Relaxed structures from a DFT study of interstitial H in amorphous In-Hf oxide (In:Hf = 5:1)

They can include metastable forms and reference structures, such as a clean host or a free molecule. Learned potentials proposed many of the starting structures, and made any amorphous part.

A periodic cell (HHf10In50O95, charge +1), relaxed in r2SCAN:
156
Lattice="12.6403 0 0 0 12.6403 0 0 0 12.6403" pbc="T T T"
O 3.657 9.577 0.012
In 3.546 6.937 0.111
O 12 9.471 0.062
O 12.623 4.357 0.187
O 2.924 4.871 0.222
In 1.456 9.601 0.194
O 5.472 5.899 0.264
O 8.028 5.965 0.294
O 1.721 11.797 0.3
O 9.218 8.952 0.417
In 12.503 0.165 0.589
In 0.087 6.537 0.763
Hf 7.433 9.837 0.759
In 9.569 7.057 1.216
In 10.574 10.381 1.254
O 7.245 0.899 1.487
In 8.893 2.34 1.624
In 4.11 11.024 1.558
O 6.889 8.059 1.732
O 10.406 3.993 1.843
Hf 6.77 5.635 1.92
O 6.196 10.969 1.929
O 12.479 1.67 1.99
O 2.125 2.984 2.113
O 5.011 4.168 2.15
O 1.423 9.402 2.247
O 8.754 10.902 2.171
In 12.55 3.72 2.346
O 3.597 6.984 2.258
O 11.376 7.473 2.25
O 7.62 3.819 2.449
O 0.901 5.554 2.444
O 11.88 11.664 2.352
In 2.965 4.928 2.561
O 8.664 6.197 2.955
O 3.077 12.108 3.049
O 9.461 1.008 3.138
Hf 7.434 12.131 3.104
O 4.121 9.611 3.217
In 5.611 8.278 3.32
In 2.388 1.465 3.49
In 0.995 11.012 3.476
In 11.597 0.899 3.645
In 6.024 3.047 3.61
In 2.481 8.208 3.588
In 9.754 4.462 3.804
O 6.136 6.289 3.774
O 7.003 1.297 4.246
Hf 11.574 7.808 4.239
O 11.602 3.172 4.269
O 0.932 0.238 4.474
O 4.251 2.065 4.491
O 9.729 8.775 4.48
O 12.123 9.852 4.549
O 5.877 11.574 4.532
O 0.868 7.314 4.619
O 2.91 4.877 4.708
In 8.342 7.241 4.753
O 10.491 6.118 4.929
In 3.889 10.978 4.911
O 2.117 9.89 5.021
In 10.286 10.787 5.016
O 8.388 11.594 4.951
O 8.616 3.353 5.121
O 6.755 8.569 5.079
In 8.987 1.26 5.243
O 10.865 0.215 5.425
O 1.721 2.555 5.39
O 3.787 7.475 5.367
O 5.62 4.089 5.467
In 5.613 0.71 5.743
In 5.396 6.183 5.793
Hf 3.603 3.457 5.983
In 1.991 6.236 6.049
In 12.447 3.156 6.205
In 7.029 10.328 6.185
O 7.527 6.011 6.433
O 3.777 12.543 6.423
O 11.612 7.97 6.455
In 0.551 9.587 6.499
In 1.792 0.738 6.637
In 7.385 3.812 6.697
O 4.849 10.141 6.733
In 11.161 5.995 6.977
O 10.848 10.735 7.03
O 10.705 3.989 7.114
O 0.545 5.049 7.099
O 6.231 2.08 7.168
O 1.404 11.419 7.238
O 9.248 1.261 7.306
O 3.837 5.131 7.293
In 3.831 8.495 7.272
O 6.634 12.077 7.322
O 1.787 7.895 7.366
O 3.052 2.377 7.561
O 0.008 1.565 7.652
O 8.179 9.181 7.706
O 5.393 7.166 7.867
In 10.426 8.946 7.941
In 10.808 12.605 7.942
O 9.754 6.823 8.309
In 7.552 7.12 8.298
In 4.786 11.639 8.321
H 5.344 1.524 8.415
In 7.61 0.878 8.514
O 7.956 3.319 8.637
O 0.021 9.366 8.574
In 10.012 3.348 8.937
O 5.034 0.983 9.205
Hf 4.394 5.841 9.248
In 0.711 4.968 9.312
O 3.233 8.918 9.254
In 1.533 11.255 9.251
O 9.037 11.83 9.367
O 2.404 6.214 9.529
Hf 1.295 8.063 9.486
O 5.96 10.279 9.541
In 3.449 2.418 9.587
O 1.985 0.699 9.747
O 10.63 1.446 9.651
O 12.304 6.769 9.66
O 12.234 12.114 9.654
Hf 0.092 1.693 9.847
O 6.556 5.688 9.765
In 8.037 10.024 9.842
O 11.811 3.675 10.006
O 10.211 9.195 10.032
O 1.6 3.276 10.099
O 3.572 11.285 10.12
O 4.592 4.09 10.198
O 8.099 7.84 10.247
In 10.164 6.959 10.418
O 7.592 1.291 10.566
In 7.3 3.823 10.552
O 9.312 4.664 10.595
O 1.154 9.777 10.729
O 4.567 7.341 10.831
Hf 4.555 9.481 10.766
In 11.672 10.391 10.822
In 9.48 0.396 11.132
In 2.991 0.108 11.596
In 6.716 7 11.57
O 0.353 1.587 11.831
O 3.427 2.152 11.882
O 6.326 9.126 11.87
O 7.729 11.589 12.042
In 10.691 4.057 12.091
O 6.459 2.838 12.201
O 10.836 11.874 12.249
Hf 6.574 0.617 12.286
O 10.863 6.336 12.296
O 1.567 7.493 12.278
O 9.72 2.166 12.389
In 1.654 3.218 12.378
In 4.706 3.83 12.561
O 4.809 12.385 12.598

A periodic cell (HHf10In50O95, charge +1), relaxed in HSE06:
156
Lattice="12.6403 0 0 0 12.6403 0 0 0 12.6403" pbc="T T T"
In 3.519 6.887 0.119
O 12.005 9.524 0.075
O 12.6 4.347 0.181
O 2.905 4.829 0.225
In 1.454 9.601 0.182
O 1.685 11.802 0.247
O 5.464 5.889 0.273
O 8.013 6 0.315
O 9.228 8.975 0.433
In 12.499 0.168 0.568
Hf 7.444 9.874 0.746
In 0.07 6.505 0.788
In 9.556 7.079 1.227
In 10.566 10.42 1.249
O 7.206 0.943 1.509
In 8.885 2.355 1.646
In 4.131 11.021 1.564
O 6.909 8.095 1.732
O 12.313 1.683 1.92
O 10.38 3.999 1.868
Hf 6.756 5.646 1.935
O 6.207 10.978 1.942
O 2.072 2.94 2.145
O 4.977 4.147 2.152
O 3.516 6.933 2.236
O 1.482 9.446 2.236
O 8.755 10.926 2.166
In 12.525 3.686 2.342
O 11.37 7.46 2.257
O 11.89 11.66 2.341
O 7.59 3.828 2.458
O 0.861 5.502 2.454
In 2.923 4.893 2.568
O 8.655 6.205 2.978
O 3.117 12.107 3.047
O 9.426 1.001 3.138
Hf 7.448 12.157 3.111
O 4.162 9.592 3.22
In 5.713 8.354 3.35
In 2.426 1.45 3.519
In 0.999 11.016 3.467
In 11.589 0.881 3.619
In 6.003 3.029 3.592
In 2.519 8.218 3.562
In 9.767 4.468 3.821
O 6.101 6.335 3.76
Hf 11.593 7.812 4.244
O 7.004 1.311 4.276
O 11.615 3.158 4.28
O 0.932 0.248 4.413
O 4.263 2.061 4.505
O 9.761 8.778 4.486
O 5.892 11.58 4.547
O 0.901 7.339 4.594
O 12.143 9.861 4.573
O 2.903 4.858 4.716
In 8.385 7.244 4.775
O 10.5 6.119 4.935
In 3.908 10.985 4.903
O 8.395 11.586 4.95
O 2.145 9.906 4.996
In 10.295 10.788 5.034
O 8.666 3.346 5.145
O 6.825 8.59 5.094
In 9.006 1.254 5.248
O 10.863 0.203 5.387
O 1.743 2.527 5.422
O 3.804 7.464 5.382
O 5.633 4.087 5.452
In 5.623 0.707 5.757
In 5.402 6.171 5.778
Hf 3.616 3.457 5.997
In 2 6.244 6.019
In 12.464 3.147 6.204
In 7.046 10.347 6.194
O 7.529 6.009 6.427
O 11.638 7.949 6.446
O 3.792 12.538 6.417
In 0.612 9.581 6.466
In 1.816 0.746 6.674
In 7.39 3.803 6.676
O 4.86 10.138 6.731
In 11.172 5.984 6.975
O 10.743 3.987 7.137
O 0.56 5.056 7.078
O 10.765 10.741 7.053
O 6.244 2.08 7.171
O 1.423 11.427 7.238
O 9.23 1.212 7.31
O 3.863 5.123 7.293
O 1.825 7.894 7.336
In 3.871 8.481 7.272
O 6.634 12.074 7.343
O 3.087 2.368 7.576
O 0.036 1.585 7.659
O 8.185 9.163 7.703
O 5.413 7.151 7.873
In 10.473 8.925 7.932
In 10.734 12.556 8.022
O 9.768 6.821 8.306
In 7.563 7.102 8.301
In 4.789 11.623 8.323
H 5.305 1.509 8.41
In 7.585 0.902 8.514
O 0.05 9.372 8.504
O 7.972 3.349 8.621
In 10.019 3.35 8.94
O 5.013 0.972 9.195
O 3.249 8.894 9.245
In 1.51 11.252 9.248
In 0.71 4.962 9.288
Hf 4.393 5.843 9.253
Hf 1.301 8.06 9.43
O 9.028 11.812 9.411
O 2.396 6.21 9.515
O 5.96 10.271 9.546
In 3.44 2.418 9.601
O 12.313 6.766 9.631
O 12.212 12.094 9.649
O 10.615 1.444 9.659
O 1.97 0.686 9.755
Hf 0.085 1.692 9.83
O 6.552 5.692 9.796
In 8.038 9.991 9.768
O 11.813 3.674 9.992
O 10.249 9.172 10.013
O 1.591 3.276 10.083
O 3.559 11.274 10.1
O 4.564 4.097 10.195
O 8.104 7.836 10.243
In 10.18 6.965 10.414
In 7.315 3.833 10.543
O 7.577 1.298 10.553
O 9.318 4.653 10.598
O 1.126 9.744 10.7
Hf 4.55 9.475 10.771
In 11.656 10.396 10.844
O 4.548 7.336 10.864
In 9.45 0.412 11.152
In 2.994 0.094 11.588
In 6.71 7.012 11.585
O 0.337 1.597 11.816
O 3.408 2.145 11.872
O 6.325 9.128 11.875
In 10.678 4.054 12.097
O 7.723 11.648 12.09
O 6.441 2.859 12.167
O 10.821 11.897 12.24
Hf 6.558 0.652 12.301
In 1.628 3.212 12.348
O 10.847 6.343 12.3
O 9.662 2.196 12.394
O 1.552 7.484 12.351
In 4.695 3.827 12.562
O 3.647 9.636 12.637
O 4.801 12.408 12.608

A periodic cell (HHf10In50O95, charge +1), relaxed in r2SCAN:
156
Lattice="12.6403 0 0 0 12.6403 0 0 0 12.6403" pbc="T T T"
O 3.678 9.489 0
In 3.514 6.943 0.077
O 12.006 9.572 0.145
O 0.01 4.283 0.192
O 2.912 4.867 0.159
In 1.445 9.57 0.181
O 5.472 5.944 0.25
O 8.046 5.978 0.263
O 1.805 11.769 0.304
O 9.272 9.04 0.384
In 12.591 0.132 0.624
Hf 7.507 9.967 0.666
In 0.115 6.445 0.793
In 9.584 7.113 1.163
In 10.6 10.426 1.361
O 7.115 0.951 1.507
O 6.97 8.124 1.545
In 4.065 10.986 1.537
In 8.839 2.338 1.637
O 10.411 3.935 1.823
Hf 6.764 5.709 1.905
O 6.208 10.862 1.996
O 0.01 1.581 2.104
O 2.209 2.956 2.055
O 5.038 4.219 2.117
O 3.416 6.898 2.181
O 11.409 7.445 2.231
O 8.746 10.963 2.164
In 12.537 3.641 2.333
O 1.514 9.441 2.252
O 7.647 3.879 2.494
O 0.861 5.455 2.511
O 11.908 11.678 2.46
In 2.961 4.884 2.561
O 8.678 6.254 2.927
O 3.087 12.084 3.069
Hf 7.434 12.172 3.116
O 9.406 0.988 3.155
In 5.97 8.688 3.23
O 4.175 9.576 3.217
In 2.379 1.431 3.436
In 6.004 3.036 3.533
In 1.032 11.002 3.531
O 6.095 6.585 3.605
In 2.574 8.182 3.577
In 11.56 0.891 3.685
In 9.724 4.47 3.757
O 11.504 3.135 4.249
Hf 11.638 7.793 4.222
O 6.988 1.327 4.284
O 9.812 8.845 4.323
O 4.239 2.107 4.464
O 5.896 11.565 4.53
O 0.976 0.231 4.577
O 0.92 7.305 4.619
O 12.173 9.856 4.616
In 8.489 7.311 4.741
O 2.928 4.694 4.782
H 1.911 3.564 4.939
O 10.509 6.12 4.909
In 3.912 10.954 4.921
O 2.179 9.838 5.02
O 8.397 11.605 4.966
O 6.878 8.65 5.117
In 10.319 10.804 5.059
O 1.512 2.662 5.154
O 8.682 3.332 5.151
In 8.951 1.235 5.337
O 5.745 4.349 5.269
O 3.745 7.429 5.401
O 10.838 0.268 5.497
In 5.538 6.428 5.635
In 5.544 0.73 5.691
In 2.03 6.157 6.04
In 12.293 3.113 6.211
Hf 3.994 3.453 6.165
In 7.038 10.421 6.287
O 7.603 6.129 6.367
O 11.579 7.962 6.424
O 3.746 12.545 6.392
In 0.646 9.485 6.478
In 1.751 0.685 6.647
In 7.403 3.968 6.594
O 4.861 10.153 6.753
O 5.823 2.446 6.958
O 0.519 4.986 7.04
In 11.178 5.987 7
O 10.662 10.738 7.097
O 10.616 3.99 7.155
O 1.459 11.345 7.238
In 3.823 8.498 7.289
O 6.541 12.265 7.295
O 3.904 5.077 7.375
O 1.808 7.787 7.378
O 8.946 1.168 7.45
O 2.994 2.336 7.462
O 0.085 1.635 7.651
O 5.414 7.172 7.822
O 8.159 9.232 7.766
In 10.49 8.915 8.007
In 10.475 12.476 8.163
O 9.722 6.801 8.274
In 7.557 7.156 8.296
In 4.721 11.729 8.348
In 7.04 1.304 8.521
O 0.075 9.327 8.497
O 7.818 3.397 8.575
In 9.941 3.252 8.942
In 0.759 4.86 9.248
Hf 4.42 5.843 9.255
O 3.193 8.858 9.267
In 1.446 11.171 9.256
O 5.096 0.888 9.468
In 3.552 2.341 9.498
O 12.305 6.638 9.508
Hf 1.261 7.995 9.507
O 5.909 10.301 9.457
O 2.421 6.162 9.568
O 1.996 0.643 9.684
O 10.593 1.388 9.662
O 12.209 12.093 9.683
Hf 0.106 1.621 9.812
O 6.565 5.753 9.778
O 9.387 11.45 9.785
In 7.947 9.95 9.888
O 1.667 3.194 10.048
O 11.818 3.591 9.986
O 10.434 8.925 10.081
O 3.491 11.207 10.122
O 4.648 4.068 10.167
O 8.141 7.828 10.252
In 10.21 6.836 10.381
O 7.629 1.326 10.543
In 7.291 3.929 10.573
O 9.332 4.618 10.554
Hf 4.537 9.488 10.727
O 1.044 9.705 10.731
O 4.602 7.369 10.83
In 11.51 10.438 10.905
In 9.435 0.403 11.228
In 3.027 0.099 11.537
In 6.728 7.08 11.598
O 6.433 9.259 11.73
O 0.395 1.54 11.825
O 3.496 2.127 11.869
In 10.718 4.015 12.083
O 7.7 11.748 12.12
Hf 6.48 0.719 12.24
O 6.487 2.907 12.209
O 1.507 7.457 12.245
In 1.698 3.18 12.316
O 10.886 6.27 12.297
O 9.691 2.179 12.414
O 10.839 11.952 12.384
In 4.704 3.868 12.527
O 4.808 12.317 12.613

A periodic cell (HHf10In50O95, charge +1), relaxed in HSE06:
156
Lattice="12.6403 0 0 0 12.6403 0 0 0 12.6403" pbc="T T T"
In 3.51 6.904 0.108
O 12.011 9.615 0.136
O -0.001 4.288 0.191
O 2.909 4.833 0.18
In 1.444 9.579 0.167
O 1.76 11.782 0.247
O 5.474 5.928 0.258
O 8.037 6.01 0.282
O 9.275 9.037 0.423
In 12.58 0.147 0.593
Hf 7.503 9.966 0.683
In 0.106 6.43 0.821
In 9.589 7.113 1.175
In 10.592 10.462 1.337
O 7.117 0.977 1.513
In 4.094 10.99 1.541
In 8.85 2.347 1.649
O 6.948 8.14 1.571
O 10.406 3.94 1.846
Hf 6.764 5.708 1.915
O 12.518 1.599 2.036
O 6.213 10.888 1.994
O 2.166 2.93 2.111
O 5.024 4.197 2.124
O 3.417 6.868 2.207
O 11.407 7.429 2.244
O 1.543 9.471 2.238
O 8.75 10.969 2.164
In 12.537 3.626 2.337
O 11.917 11.676 2.439
O 7.636 3.877 2.487
O 0.859 5.427 2.514
In 2.948 4.854 2.576
O 8.681 6.251 2.938
O 3.108 12.085 3.05
Hf 7.444 12.184 3.118
O 9.393 0.992 3.154
O 4.192 9.574 3.218
In 5.964 8.665 3.26
In 2.433 1.42 3.468
In 6.01 3.029 3.529
In 1.027 11.007 3.513
O 6.118 6.577 3.637
In 2.578 8.199 3.554
In 11.559 0.882 3.663
In 9.743 4.469 3.772
Hf 11.629 7.797 4.236
O 6.993 1.332 4.295
O 11.524 3.132 4.263
O 9.814 8.831 4.361
O 0.993 0.238 4.54
O 4.26 2.105 4.472
O 5.895 11.577 4.531
O 0.931 7.326 4.594
O 12.172 9.866 4.625
In 8.473 7.303 4.741
O 2.931 4.688 4.809
O 10.506 6.116 4.917
In 3.919 10.963 4.91
H 1.929 3.542 4.967
O 2.186 9.859 4.994
O 8.393 11.597 4.964
O 6.901 8.666 5.112
In 10.311 10.798 5.07
O 1.532 2.647 5.184
O 8.712 3.328 5.164
In 8.962 1.228 5.332
O 5.766 4.328 5.266
O 3.764 7.423 5.406
O 10.834 0.245 5.451
In 5.557 0.723 5.699
In 5.527 6.386 5.654
In 2.02 6.177 6.003
In 12.309 3.123 6.212
Hf 4.016 3.447 6.179
In 7.035 10.424 6.282
O 7.595 6.119 6.378
O 11.595 7.949 6.426
O 3.747 12.55 6.367
In 0.675 9.506 6.453
In 1.762 0.692 6.642
In 7.417 3.952 6.589
O 4.854 10.162 6.748
O 5.852 2.435 6.954
O 0.523 5.008 7.024
In 11.17 5.985 6.995
O 10.603 10.739 7.108
O 10.645 3.992 7.177
O 1.468 11.362 7.241
O 1.835 7.805 7.34
In 3.857 8.492 7.283
O 6.532 12.254 7.302
O 8.924 1.132 7.434
O 3.977 5.069 7.38
O 3.019 2.331 7.47
O 0.113 1.654 7.638
O 5.431 7.177 7.838
O 8.14 9.227 7.771
In 10.509 8.91 7.996
In 10.408 12.446 8.2
O 9.733 6.81 8.28
In 7.566 7.159 8.3
In 4.72 11.726 8.348
O 0.088 9.338 8.448
In 7.032 1.299 8.52
O 7.832 3.39 8.576
In 9.95 3.263 8.951
In 0.753 4.863 9.228
Hf 4.423 5.848 9.266
O 3.217 8.836 9.253
In 1.432 11.18 9.254
O 5.077 0.894 9.435
Hf 1.271 8 9.44
In 3.544 2.344 9.504
O 2.413 6.163 9.532
O 12.318 6.641 9.503
O 5.897 10.306 9.472
O 10.578 1.386 9.647
O 1.978 0.639 9.702
O 12.191 12.08 9.675
Hf 0.098 1.621 9.794
O 6.564 5.756 9.802
O 9.353 11.437 9.811
In 7.922 9.939 9.87
O 1.658 3.202 10.028
O 11.818 3.593 9.973
O 10.466 8.924 10.06
O 3.48 11.205 10.103
O 4.617 4.077 10.173
O 8.145 7.829 10.253
In 10.229 6.854 10.383
O 7.616 1.289 10.537
In 7.304 3.94 10.567
O 9.337 4.611 10.56
Hf 4.525 9.483 10.733
O 1.047 9.673 10.702
O 4.583 7.364 10.871
In 11.514 10.437 10.904
In 9.424 0.41 11.233
In 3.029 0.093 11.531
In 6.724 7.084 11.607
O 6.433 9.249 11.737
O 0.363 1.569 11.805
O 3.464 2.13 11.864
In 10.717 4.013 12.087
O 6.471 2.91 12.166
O 7.698 11.752 12.15
Hf 6.487 0.72 12.253
In 1.673 3.19 12.275
O 10.879 6.272 12.299
O 1.52 7.456 12.346
O 9.66 2.2 12.412
O 10.831 11.966 12.364
In 4.698 3.855 12.525
O 3.671 9.545 12.636
O 4.799 12.347 12.618

A periodic cell (HHf10In50O95, charge -1), relaxed in r2SCAN:
156
Lattice="12.6403 0 0 0 12.6403 0 0 0 12.6403" pbc="T T T"
O 3.635 9.594 0.018
O 3.027 4.878 0.148
In 3.56 6.937 0.076
O 11.995 9.471 0.077
O 0.071 4.37 0.241
O 5.539 5.875 0.221
O 8.083 5.976 0.214
In 1.451 9.665 0.161
O 1.766 11.852 0.288
O 9.243 8.959 0.413
In 12.595 0.274 0.666
In 0.138 6.63 0.691
Hf 7.453 9.843 0.772
In 9.616 7.065 1.18
O 7.319 0.829 1.322
In 10.607 10.416 1.261
In 8.952 2.264 1.6
In 4.122 11.059 1.575
O 6.951 8.03 1.717
O 10.527 3.877 1.92
Hf 6.843 5.626 1.867
O 6.221 10.935 1.971
O 2.227 3.054 2.083
O 5.115 4.182 2.142
O 8.779 10.912 2.12
O 0.017 1.701 2.205
O 3.775 7.054 2.225
O 1.409 9.396 2.218
O 7.672 3.781 2.31
O 1.199 5.799 2.253
O 11.412 7.407 2.251
In 0.093 3.862 2.389
O 11.925 11.693 2.36
In 3.121 4.955 2.547
O 8.733 6.152 2.897
O 9.406 0.882 3.126
O 3.028 12.133 3.055
Hf 7.484 12.138 3.127
In 5.58 8.284 3.228
O 4.09 9.637 3.217
In 2.317 1.502 3.481
In 2.457 8.164 3.528
In 0.994 10.99 3.5
In 11.559 0.803 3.713
In 6.172 3.12 3.678
O 6.242 6.316 3.734
In 9.8 4.421 3.816
H 12.63 4.32 4.142
O 7.063 1.288 4.249
Hf 11.548 7.755 4.246
O 9.695 8.706 4.416
O 0.902 0.2 4.543
O 4.297 2.114 4.452
O 12.085 9.816 4.539
O 5.818 11.62 4.528
O 0.852 7.306 4.614
O 10.943 2.673 4.676
O 2.944 4.872 4.688
In 8.266 7.222 4.67
In 3.854 10.994 4.934
O 8.305 11.384 4.887
O 8.327 3.507 5.009
O 10.493 6.07 4.952
O 2.103 9.856 5.013
O 6.656 8.551 5.08
In 10.22 10.69 5.074
In 9.104 1.491 5.271
O 3.742 7.506 5.332
O 1.736 2.546 5.364
O 5.582 4.256 5.404
O 10.738 0.076 5.489
In 5.591 0.747 5.705
In 5.397 6.317 5.751
Hf 3.665 3.448 5.982
In 1.987 6.2 6.016
In 12.404 3.167 6.115
In 6.949 10.348 6.199
O 7.5 6.113 6.445
O 3.764 12.576 6.434
O 11.563 7.969 6.463
In 0.536 9.552 6.488
In 1.774 0.746 6.641
In 7.292 3.97 6.713
O 4.808 10.179 6.788
O 5.996 2.312 7.04
In 11.155 6.001 7.025
O 0.531 5.011 7.055
O 10.833 10.677 7.075
O 10.652 4.01 7.15
O 1.413 11.4 7.211
O 3.828 5.139 7.298
In 3.76 8.53 7.27
O 6.593 12.181 7.318
O 9.03 1.228 7.37
O 1.775 7.827 7.366
O 0.039 1.643 7.634
O 3.046 2.382 7.552
O 8.154 9.276 7.737
O 5.348 7.221 7.852
In 10.415 8.927 8.026
In 10.646 12.556 7.956
O 9.684 6.816 8.302
In 7.518 7.26 8.294
In 4.792 11.739 8.388
In 7.158 1.237 8.498
O 0.09 9.354 8.546
O 7.878 3.378 8.651
In 9.995 3.296 8.936
In 0.775 4.881 9.229
Hf 4.383 5.852 9.217
In 1.511 11.21 9.226
O 3.18 8.871 9.283
In 3.645 2.349 9.519
O 12.31 6.653 9.531
Hf 1.266 8.028 9.546
O 5.19 0.865 9.575
O 10.668 1.423 9.573
O 2.414 6.18 9.551
O 5.941 10.282 9.56
O 2.051 0.682 9.704
O 6.584 5.804 9.731
O 9.563 11.455 9.674
O 12.292 12.155 9.66
Hf 0.168 1.654 9.792
O 1.712 3.232 10.048
O 11.852 3.633 10.021
In 7.994 10.099 9.984
O 4.693 4.1 10.143
O 10.443 8.916 10.101
O 3.522 11.223 10.117
O 8.09 7.953 10.258
In 10.193 6.847 10.391
O 7.762 1.121 10.503
In 7.311 4.015 10.568
O 9.376 4.656 10.575
O 1.071 9.793 10.731
O 4.574 7.343 10.826
Hf 4.526 9.477 10.77
In 11.572 10.455 10.812
In 9.618 0.411 11.121
In 3.064 0.115 11.546
In 6.724 7.073 11.569
O 0.37 1.639 11.829
O 3.492 2.155 11.888
O 6.257 9.129 11.933
O 7.692 11.447 11.944
Hf 6.594 0.566 12.131
O 6.521 2.804 12.061
In 10.82 4.017 12.075
O 1.598 7.537 12.115
In 1.729 3.254 12.3
O 10.921 6.281 12.289
O 10.925 11.948 12.335
O 9.833 2.172 12.377
In 4.784 3.795 12.551
O 4.837 12.341 12.601

A periodic cell (HHf10In50O95, charge -1), relaxed in HSE06:
156
Lattice="12.6403 0 0 0 12.6403 0 0 0 12.6403" pbc="T T T"
O 3.619 9.656 0.003
In 3.553 6.887 0.105
O 11.985 9.557 0.066
In 1.437 9.657 0.144
O 0.056 4.345 0.235
O 3.015 4.835 0.169
O 5.538 5.858 0.229
O 8.074 6.004 0.242
O 1.719 11.852 0.233
O 9.237 8.953 0.459
In 12.581 0.274 0.637
In 0.138 6.559 0.732
Hf 7.438 9.836 0.789
In 9.626 7.056 1.194
In 10.581 10.457 1.245
O 7.329 0.854 1.313
In 8.961 2.297 1.614
In 4.138 11.059 1.571
O 6.909 8.041 1.742
Hf 6.834 5.635 1.885
O 10.511 3.899 1.972
O 6.223 10.967 1.964
O 12.52 1.709 2.126
O 2.201 2.998 2.128
O 5.088 4.17 2.148
O 8.767 10.922 2.115
O 3.725 7.021 2.241
O 1.435 9.439 2.207
O 7.644 3.785 2.314
O 1.152 5.691 2.29
O 11.421 7.393 2.254
O 11.918 11.69 2.346
In 0.068 3.802 2.398
In 3.088 4.913 2.568
O 8.726 6.162 2.924
O 3.061 12.13 3.042
O 9.389 0.899 3.12
Hf 7.492 12.157 3.128
O 4.114 9.634 3.214
In 5.578 8.273 3.277
In 2.39 1.485 3.521
In 2.472 8.207 3.512
In 0.986 11.01 3.48
In 11.556 0.8 3.692
In 6.156 3.103 3.66
O 6.23 6.319 3.754
In 9.824 4.428 3.86
H 0.023 4.255 4.187
O 7.067 1.301 4.261
Hf 11.556 7.754 4.252
O 9.71 8.692 4.436
O 0.915 0.227 4.483
O 4.321 2.105 4.462
O 5.824 11.634 4.532
O 0.882 7.335 4.587
O 12.094 9.827 4.554
O 10.962 2.654 4.697
O 2.971 4.868 4.71
In 8.259 7.232 4.678
In 3.868 11.012 4.921
O 8.301 11.365 4.876
O 8.378 3.499 5.039
O 10.542 6.063 4.961
O 2.118 9.891 4.985
O 6.685 8.571 5.082
In 10.217 10.687 5.07
In 9.132 1.485 5.269
O 3.779 7.508 5.333
O 10.737 0.053 5.443
O 1.788 2.528 5.389
O 5.61 4.231 5.393
In 5.613 0.742 5.718
In 5.39 6.275 5.771
Hf 3.695 3.441 6.003
In 1.996 6.215 5.976
In 12.44 3.183 6.093
In 6.954 10.356 6.202
In 0.576 9.57 6.445
O 3.776 12.582 6.419
O 7.492 6.107 6.454
O 11.582 7.971 6.461
In 1.802 0.767 6.67
In 7.308 3.958 6.704
O 4.81 10.189 6.779
O 6.021 2.309 7.038
O 0.564 5.028 7.035
In 11.184 6.014 7.038
O 10.737 10.685 7.086
O 10.702 4.03 7.167
O 1.415 11.433 7.204
O 3.884 5.141 7.294
O 1.813 7.84 7.32
In 3.806 8.523 7.262
O 6.587 12.174 7.333
O 9.006 1.188 7.357
O 0.104 1.714 7.64
O 3.092 2.383 7.575
O 8.134 9.27 7.753
O 5.367 7.221 7.873
In 10.406 8.918 8.004
In 10.544 12.506 8.015
O 9.688 6.824 8.297
In 7.525 7.261 8.307
In 4.787 11.735 8.389
In 7.144 1.238 8.502
O 0.125 9.383 8.469
O 7.894 3.377 8.651
In 10.008 3.318 8.925
In 0.783 4.871 9.197
Hf 4.383 5.863 9.233
In 1.481 11.206 9.217
O 3.2 8.843 9.264
Hf 1.266 8.033 9.449
In 3.645 2.352 9.542
O 2.403 6.181 9.524
O 12.316 6.643 9.468
O 5.175 0.863 9.552
O 10.654 1.43 9.551
O 5.919 10.284 9.574
O 12.261 12.142 9.646
O 2.032 0.67 9.711
O 9.532 11.446 9.723
Hf 0.166 1.654 9.766
O 6.587 5.813 9.765
O 1.704 3.235 10.039
O 11.852 3.639 10.011
In 7.954 10.101 9.995
O 4.666 4.113 10.144
O 10.508 8.903 10.065
O 3.497 11.213 10.091
O 8.102 7.964 10.271
In 10.215 6.861 10.383
O 7.749 1.089 10.501
In 7.329 4.026 10.564
O 9.382 4.671 10.559
O 1.057 9.738 10.695
Hf 4.504 9.467 10.777
In 11.555 10.469 10.821
O 4.546 7.333 10.866
In 9.615 0.457 11.125
In 3.054 0.099 11.536
In 6.723 7.076 11.585
O 0.349 1.646 11.805
O 3.474 2.149 11.875
O 6.244 9.111 11.94
O 6.504 2.814 12.022
In 10.834 4.019 12.032
O 7.651 11.426 11.956
Hf 6.591 0.555 12.141
In 1.709 3.242 12.273
O 10.923 6.281 12.283
O 1.6 7.52 12.251
O 10.89 11.988 12.326
O 9.794 2.228 12.37
In 4.779 3.784 12.556
O 4.817 12.372 12.607
